At the PW91 level, the (010) monoclinic ordered MgS0.5Te0.5 surface [Cm] (4.3 Å slab) shows a calculated smallest direct gap of 3.185 eV.
According to PBEsol, the (100) surface of HfNi2Si2 [I4/mmm] (7.4 Å film) has a density of states within about 0.2 eV of the Fermi level of 0.824 states/eV per atom.